Calculated properties

Task: estimate the G0W0 from r²SCAN result for Sn3In4 (R-3m, #166) (start: r²SCAN).
Answer: G0W0 electron lifetime at 2 eV 10.0 fs, G0W0 electron inelastic mean free path at 2 eV 12.2 nm, hot-hole lifetime at 2 eV (G0W0) 7.2 fs, inelastic mean free path (IMFP) of 2 eV holes from G₀W₀ 8.3 nm and G0W0 electron inelastic mean free path at 5 eV 3.1 nm

Q: What does HSE06 give for Ag2InIrO4 (P-31m)?
A: The calculated band-gap energy is 1.25 eV.

Q: What does PBEsol give for V2NH (P-3m1, #164)?
A: The magnetic moment per atom is 0.00 μB/atom.

Task: estimate the HSE06 result for Hg2Mg2Te3I2 (P-4m2, #115).
Answer: calculated band-gap energy 0.92 eV

Q: What does r2SCAN give for the (100) surface of TaNiIr (Pnma) (no spin)?
A: The surface formation energy is 2.44 J m⁻².

Task: estimate the r²SCAN+rVV10 result for the (101) surface of Sr4As2O (I4/mmm).
Answer: surface formation energy 0.78 J m⁻²

Task: estimate the r²SCAN+rVV10 result for SrO (strontium monoxide) (P63/mmc, #194).
Answer: magnetic moment per atom 0.00 μB/atom

Task: estimate the r²SCAN+rVV10 result for LiTmMgS3 (Imm2).
Answer: ΔHf -1.99 eV/atom

Task: estimate the r2SCAN result for TaCa2Si6N11 (P4bm, #100).
Answer: mean atomic volume 11.4 A^3/atom

Task: estimate the r²SCAN+rVV10 result for the (10-14) face of Al3AsSe3 (R3m, #160).
Answer: surface formation energy 0.73 J m⁻²

Task: estimate the r2SCAN result for Mo4TaN3 (P-6m2, #187).
Answer: modulus of rigidity 93 GPa and Young's modulus of elasticity 254 GPa

Q: What does r2SCAN give for Be6PtIr2Ti3 (Immm, #71)?
A: The mean atomic volume is 11.4 A^3/atom.

Q: What does PBE0 give for CdLuF5 (P21/c, #14)?
A: The optical dielectric constant is 2.44, the lowest optical phonon frequency at Γ is 50 cm-1 and the maximum phonon frequency ω_max at Γ (with NAC) is 508 cm-1.

Task: estimate the Boltzmann equation in PET-MAD, on a structure that the potential relaxed and DFT didn't result for Be3N2 (triberyllium dinitride) (Ia-3, #206) (temperature: 300).
Answer: orientationally averaged κph at T = 300 K from the BTE with MLIP force constants 43.41 W m-1 K-1, phonon thermal conductivity in the direction of highest conductivity at 300 K from Boltzmann transport calculations with an ML potential 43.41 W m-1 K-1, LTC in the most thermally resistive direction at 300 K from the phonon Boltzmann equation with MLIP force constants 43.41 W m-1 K-1, max-to-min anisotropy ratio of the phonon thermal conductivity at 300 K from BTE calculations with a machine-learned force field 1.00, Tr(κL)/3 of the isotope-pure crystal at 300 K from the phonon Boltzmann equation with an ML interatomic potential 43.44 W m-1 K-1 and mean relative phonon linewidth at 300 K (BTE, machine-learning potential) 0.62 %

Task: estimate the r²SCAN+U result for V4KO9 (Pc, #7) (remark: the magnetic order is undecided).
Answer: maximum magnetic moment on an individual atom 0.68 μB and magnetization 0.06 T

Q: What does r²SCANh give for La3Ga5O12 (lanthanum gallium garnet) (Ia-3d, #230)?
A: The calculated band-gap energy is 4.58 eV.